First-principles data

| formula | space group | system | theory | result |
|---|---|---|---|---|
| trigonal CaMg5As4 | P-3m1 | -4.5% equibiaxial strain in (10-10), other strain components zero | PBEsol | strain energy 38.67 meV atom⁻¹; ⟨σ∥⟩ (tension positive) -6.941 GPa |
| tetragonal BeCN2 | I-4m2 | +4.5% equibiaxial strain in (001), other strain components zero | TM | strain energy 24.46 meV atom⁻¹; ⟨σ∥⟩ (tension positive) 8.541 GPa |
| β-tin | I41/amd | +1.5% strain applied along the [110] axis | PET-OMat-S (machine-learned potential) | strain energy 1.033 meV atom⁻¹; tension-positive uniaxial stress 0.759 GPa |
| trigonal Al2PSb | P3m1 | under uniaxial strain of +3% in the [11-20] direction, other dimensions fixed | PBEsol | strain energy 7.414 meV atom⁻¹; tension-positive uniaxial stress 3.163 GPa |